Crystal & Space group & Functional & Compression modulus [GPa] \\
\hline
monoclinic C$_{14}$H$_8$N$_2$O$_2$ & P2$_1$/c & r²SCAN+rVV10 & 12 \\